Simulation summary

optB88-vdW run on (010)-oriented In2Ga2AlP5 surface (Imm2, orthorhombic), film thickness 6.0 Å finished: electron affinity χ = 4.99 eV